| formula | system | functional | remark | result |
|---|---|---|---|---|
| α-cristobalite SiO2(101) surface with 4.9 single silanol groups per nm² | surface O atom (bonded to H and Si, and to Mo of the adsorbate; donating an H bond to O; 0.2 Å below the adsorbate-free surface's top heavy atom) beside the adsorbed product of the step O-MoCl4* + iPrOH → O-MoCl3(OiPr)* + HCl (earlier: MoCl5 binds at O-H and loses Cl as HCl), coverage 0.61 × 10¹⁴ cm⁻² | PBEsol ΔSCF on r²SCAN+rVV10 geometries | its lab check passed, but had no case like this; the product may have lower forms | EB(O 1s) (adsorbate-free surface E_vac = 0, calibrated to one experimental line) 538.86 eV; O 1s binding energy shift relative to the substrate peak 0.92 eV |
| chlorinated α-Al2O3(0001), with 5.1 terminal Cl and 5.1 bridging OH per nm² | - | HSE06 ΔSCF on r²SCAN+rVV10 geometries | its lab check passed, but had no case like this | BE(O 1s) relative to E_vac for interior atoms ~6 Å beneath the surface (single-line experimental calibration) 538.08 eV |
| hydroxylated m-HfO2(001) at a bridging OH coverage of 7.6 nm⁻² | surface O atom (bonded to 2 Hf, and to Hf of the adsorbate; 0.1 Å below the adsorbate-free surface's top heavy atom) beside reacted Hf(NMe2)4 (turned into C8H25HfN4 (with H from the slab, on Hf and O)), coverage 0.95 × 10¹⁴ cm⁻² | HSE06 ΔSCF on r²SCAN+rVV10 geometries | its lab check passed, but had no case like this; other products may be lower | EB(O 1s) (adsorbate-free surface E_vac = 0, calibrated to one experimental line) 535.10 eV; O 1s binding energy shift relative to the substrate peak -0.21 eV |